PBEsol predicts that PdGeTe in Pmn2<sub>1</sub> has a bulk modulus of 100 GPa.
r2SCAN gives TiAlSe in P4/nmm a bulk modulus of 101 GPa.
LDA predicts that Ge<sub>2</sub>S<sub>3</sub> in R-3 (remark: doubtful: it relaxed to a cell whose proportions differ from the given one's by over 8%) has a bulk modulus of 58 GPa.
PBEsol predicts that AlPS<sub>4</sub> (aluminum thiophosphate) in I-4 has a bulk modulus of 24 GPa.
PET-MAD-S 1.6 (machine-learned potential) predicts that Hf<sub>4</sub>RhZn in P4/mmm has a bulk modulus of 119 GPa.
PET-OMat-S (machine-learned potential) gives ordered AlP<sub>0.2</sub>Sb<sub>0.8</sub> in R3m a bulk modulus of 53 GPa.
PET-MAD-S 1.6 (machine-learned potential) predicts that Na<sub>6</sub>OPo<sub>2</sub> in P-3m1 has a bulk modulus of 23 GPa.
PBEsol predicts that Au<sub>3</sub>AgCu<sub>2</sub> in P4/mmm has a bulk modulus of 162 GPa.
PBEsol predicts that ordered HgSe<sub>0.6</sub>Te<sub>0.4</sub> in R3m has a bulk modulus of 47 GPa.
AM05 gives ordered W<sub>0.5</sub>Mo<sub>0.5</sub>O<sub>3</sub> in R3m a bulk modulus of 141 GPa.
PBEsol gives TaW<sub>3</sub> in Immm a bulk modulus of 294 GPa.
PBEsol gives Mg4SnZnO6 in P-3m1 a bulk modulus of 150 GPa.
MACE-MPA-0 (machine-learned potential) predicts that Ta5Mo in Cmmm has a bulk modulus of 221 GPa.
PBEsol gives Be<sub>2</sub>SrAs<sub>2</sub> in P-3m1 a bulk modulus of 71 GPa.
r2SCAN predicts that ordered In<sub>0.2</sub>Al<sub>0.8</sub>As<sub>0.6</sub>P<sub>0.4</sub> in Imm2 has a bulk modulus of 78 GPa.
PBEsol gives ZrMoZn<sub>4</sub> in F-43m a bulk modulus of 151 GPa.